Computed values

Crystal	Symmetry	System	Functional	Remark	Result
Ru9Pt	P-6m2	+1.8% shear strain between [1-100] and [11-20]	r2SCAN	-	mean density of states in a window of roughly ±0.2 eV centred on EF 0.849 states/eV per atom; E(ε) − E(0) 2.512 meV per atom; shearing stress 3.292 GPa
TaPbSe2	P6_3/mmc	-	r2SCAN+SOC	-	mean density of states in a window of roughly ±0.2 eV centred on EF 0.458 states/eV per atom
MnGa2Al6	P-62m	-	WC	doubtful	mean density of states in a window of roughly ±0.2 eV centred on EF 0.320 states/eV per atom
YPt7	Fm-3m	on the lattice of ScPt7	r2SCAN	doubtful	mean density of states in a window of roughly ±0.2 eV centred on EF 0.905 states/eV per atom
TiCoCu4	F-43m	-	MS1	-	mean density of states in a window of roughly ±0.2 eV centred on EF 0.647 states/eV per atom; spin polarisation of the electronic states near the Fermi level -18.81 %; highest spin magnetic moment among all atomic sites 1.775 μ_B
Pd2CuSn	P4/mmm	-	vdW-DF-C09	-	mean density of states in a window of roughly ±0.2 eV centred on EF 0.419 states/eV per atom; avg. Fermi velocity vF 6.450 10⁵ m/s
AgSnSb	P3m1	-0.5% biaxial strain in the (0001) plane	vdW-DF-C09	doubtful: it relaxed to a cell whose proportions differ from the given one's by over 8%	mean density of states in a window of roughly ±0.2 eV centred on EF 0.503 states/eV per atom; avg. Fermi velocity vF 9.063 10⁵ m/s; E(ε) − E(0) 0.027 meV per atom; average in-plane stress (tensile positive) -0.227 GPa
Pt5CuSi	P4/mmm	-	r2SCAN	-	mean density of states in a window of roughly ±0.2 eV centred on EF 0.727 states/eV per atom; Voigt–Reuss–Hill shear modulus 76.58 GPa; Young's modulus E in the Hill approximation 206.9 GPa; elastic stiffness constant C11 315.0 GPa; elastic stiffness constant C12 212.0 GPa; elastic stiffness constant C13 182.8 GPa